First-principles data

DFT-r2SCAN predicts that interstitial O in monoclinic HfO2 [P21/c] (in its lowest form at each charge) (remark: the supercell may bias an open shell's anisotropy; not checked against measurements) has a lowest eigenvalue of the elastic dipole tensor in charge state +1, with the Fermi level at the VBM (positive for lattice expansion) of 1.1 eV, a second-largest principal value of the elastic dipole tensor Pij at q = +1 with the Fermi level at the valence band edge (positive sign for expansion) of 11.4 eV and a P_max(q = +1, EF = E_VBM), largest eigenvalue of the elastic dipole tensor (positive = expansion) of 13.2 eV. DD-r²SCAN predicts that O_{i} in monoclinic ZrO2 (most stable geometry for each charge state) (remark: not checked against measurements) has a lowest principal value of the force dipole tensor at defect charge q = 0 (positive when it dilates the crystal) of 2.3 eV, a second-largest principal component of the elastic dipole tensor for charge state 0 (positive if the defect expands the lattice) of 4.6 eV and a largest principal value of the elastic dipole tensor in charge state 0 (positive for lattice expansion) of 5.9 eV. DFT-HSE06 predicts that the (Zr_{Al}–V_{Al}) defect complex in AlN (most stable geometry for each charge state) (remark: not checked against measurements) has a lowest eigenvalue of the elastic dipole tensor in charge state -2, with the Fermi level at the VBM (positive for lattice expansion) of -11.0 eV, a second-largest principal value of the elastic dipole tensor Pij at q = -2 with the Fermi level at the valence band edge (positive sign for expansion) of 28.1 eV and a P_max(q = -2, EF = E_VBM), largest eigenvalue of the elastic dipole tensor (positive = expansion) of 31.0 eV. DFT-HSE06 predicts that a vacancy of As in zinc-blende GaAs [F-43m] (in its lowest form at each charge) has a lowest eigenvalue of the elastic dipole tensor in charge state -1, with the Fermi level at the VBM (positive for lattice expansion) of -16.4 eV, a second-largest principal value of the elastic dipole tensor Pij at q = -1 with the Fermi level at the valence band edge (positive sign for expansion) of -16.4 eV and a P_max(q = -1, EF = E_VBM), largest eigenvalue of the elastic dipole tensor (positive = expansion) of -2.0 eV. DFT-HSE06 gives the (Ge_{Ga}–V_{N}) defect complex in GaN (most stable geometry for each charge state) (remark: the pair may not be bound; not checked against measurements) a lowest eigenvalue of the elastic dipole tensor in charge state +2, with the Fermi level at the VBM (positive for lattice expansion) of -0.6 eV, a second-largest principal value of the elastic dipole tensor Pij at q = +2 with the Fermi level at the valence band edge (positive sign for expansion) of 2.6 eV and a P_max(q = +2, EF = E_VBM), largest eigenvalue of the elastic dipole tensor (positive = expansion) of 3.7 eV. DD-r²SCAN predicts that the (Al_{Ga}–O_{i}) defect complex in β-Ga2O3 [C2/m, No. 12] (most stable geometry for each charge state) (remark: not checked against measurements) has a lowest eigenvalue of the elastic dipole tensor in charge state -2, with the Fermi level at the VBM (positive for lattice expansion) of -7.0 eV, a second-largest principal value of the elastic dipole tensor Pij at q = -2 with the Fermi level at the valence band edge (positive sign for expansion) of 14.1 eV and a P_max(q = -2, EF = E_VBM), largest eigenvalue of the elastic dipole tensor (positive = expansion) of 19.5 eV. DFT-r2SCAN gives Sb on Al's site in alpha-Al2O3 [R-3c] (in its lowest form at each charge) (remark: not checked against measurements) a lowest eigenvalue of the elastic dipole tensor in charge state +2, with the Fermi level at the VBM (positive for lattice expansion) of 10.2 eV, a second-largest principal value of the elastic dipole tensor Pij at q = +2 with the Fermi level at the valence band edge (positive sign for expansion) of 10.2 eV and a P_max(q = +2, EF = E_VBM), largest eigenvalue of the elastic dipole tensor (positive = expansion) of 25.4 eV. DFT-HSE06 gives the (V_{S}–H_{i}) defect complex in zinc-blende ZnS (most stable geometry for each charge state) (remark: the pair may not be bound; not checked against measurements) a lowest eigenvalue of the elastic dipole tensor in charge state +3, with the Fermi level at the VBM (positive for lattice expansion) of 16.4 eV, a second-largest principal value of the elastic dipole tensor Pij at q = +3 with the Fermi level at the valence band edge (positive sign for expansion) of 18.0 eV and a P_max(q = +3, EF = E_VBM), largest eigenvalue of the elastic dipole tensor (positive = expansion) of 18.9 eV. DFT-PBEsol predicts that Cu_{i} in cubic Sc2O3 [Ia-3, No. 206] (in the energetically most favorable arrangement on its migration route) (remark: a rival form or path lies close; not checked against measurements) has a lowest eigenvalue of the elastic dipole tensor in charge state +1, with the Fermi level at the VBM (positive for lattice expansion) of 6.5 eV, a second-largest principal value of the elastic dipole tensor Pij at q = +1 with the Fermi level at the valence band edge (positive sign for expansion) of 9.2 eV and a P_max(q = +1, EF = E_VBM), largest eigenvalue of the elastic dipole tensor (positive = expansion) of 9.2 eV. DFT-HSE06 gives the (P_{Si}–P_{Si}) defect complex in beta-Si3N4 [P6_3/m, No. 176] (most stable geometry for each charge state) (remark: not checked against measurements) a lowest eigenvalue of the elastic dipole tensor in charge state -2, with the Fermi level at the VBM (positive for lattice expansion) of 2.2 eV, a second-largest principal value of the elastic dipole tensor Pij at q = -2 with the Fermi level at the valence band edge (positive sign for expansion) of 6.4 eV and a P_max(q = -2, EF = E_VBM), largest eigenvalue of the elastic dipole tensor (positive = expansion) of 10.0 eV. DFT-r2SCAN gives the (V_{Ca}–H_{i}) defect complex in fluorite CaF2 (most stable geometry for each charge state) (remark: the supercell may bias an open shell's anisotropy; not checked against measurements) a lowest principal value of the force dipole tensor at defect charge q = 0 (positive when it dilates the crystal) of -3.5 eV, a second-largest principal component of the elastic dipole tensor for charge state 0 (positive if the defect expands the lattice) of 4.8 eV and a largest principal value of the elastic dipole tensor in charge state 0 (positive for lattice expansion) of 5.0 eV. DFT-r2SCAN predicts that Al on C's site next to interstitial H in C [Fd-3m] (in its lowest form at each charge) (remark: the pair may not be bound) has a lowest eigenvalue of the elastic dipole tensor in charge state -2, with the Fermi level at the VBM (positive for lattice expansion) of 30.2 eV, a second-largest principal value of the elastic dipole tensor Pij at q = -2 with the Fermi level at the valence band edge (positive sign for expansion) of 34.4 eV and a P_max(q = -2, EF = E_VBM), largest eigenvalue of the elastic dipole tensor (positive = expansion) of 70.6 eV. DFT-r2SCAN gives the (C_{i}–F_{i}) defect complex in Si (most stable geometry for each charge state) a lowest eigenvalue of the elastic dipole tensor in charge state -1, with the Fermi level at the VBM (positive for lattice expansion) of -0.8 eV, a second-largest principal value of the elastic dipole tensor Pij at q = -1 with the Fermi level at the valence band edge (positive sign for expansion) of 6.9 eV and a P_max(q = -1, EF = E_VBM), largest eigenvalue of the elastic dipole tensor (positive = expansion) of 19.3 eV. DFT-r2SCAN predicts that interstitial Co in 4H-SiC [P63mc] (in the lowest form on its migration path) (remark: the supercell may bias an open shell's anisotropy; not checked against measurements) has a lowest principal value of the force dipole tensor at defect charge q = 0 (positive when it dilates the crystal) of 11.8 eV, a second-largest principal component of the elastic dipole tensor for charge state 0 (positive if the defect expands the lattice) of 12.0 eV and a largest principal value of the elastic dipole tensor in charge state 0 (positive for lattice expansion) of 13.5 eV. DD-r²SCAN gives a vacancy of Ge next to a vacancy of O in α-quartz GeO2 [P3121] (in its lowest form at each charge) (remark: the supercell may bias an open shell's anisotropy; not checked against measurements) a lowest eigenvalue of the elastic dipole tensor in charge state +1, with the Fermi level at the VBM (positive for lattice expansion) of -15.0 eV, a second-largest principal value of the elastic dipole tensor Pij at q = +1 with the Fermi level at the valence band edge (positive sign for expansion) of -0.3 eV and a P_max(q = +1, EF = E_VBM), largest eigenvalue of the elastic dipole tensor (positive = expansion) of 4.1 eV. DFT-PBEsol predicts that the (Ru_{Ni}–V_{Ni}) defect complex in Ni (in the energetically most favorable arrangement on its migration route) (remark: a rival form or path lies close; the same calculation in RPBE missed its lab check) has a lowest principal value of the force dipole tensor (positive when it dilates the crystal) of 0.2 eV, a median of the three elastic dipole tensor eigenvalues (positive when the crystal tends to expand) of 0.5 eV and an elastic dipole tensor, max. principal value (> 0 for expansion) of 0.5 eV.